Computed values

HSE06 gives BeThO3 [Pm-3m] a theoretical band gap Eg of 4.0 eV. r2SCAN gives LiH [P6_3/mmc] a theoretical band gap Eg of 2.3 eV. r2SCAN predicts that the (110) surface of beta-MnS [F-43m] has an ionization potential of 5.8 eV. r2SCAN+rVV10 predicts that CsCl-type CaHg [Pm-3m] has a rigidity modulus of 24 GPa and a modulus of elasticity in tension of 62 GPa.